Calculations on the interface between Cr3Lu and amorphous HfO2 with r²SCAN (remark: a learned potential made the glass; this method failed a lab check: effective work function on HfO₂) yield an effective work function of 3.407 eV.
With r2SCAN+rVV10, we obtain for monolayer GeSe on NiTe2 a unrelaxed work of separation of 0.387 J/m², a spacing of 3.283 Å, a work function of the contact of 4.636 eV and a change of vacuum level on adding the sheet of -0.081 eV.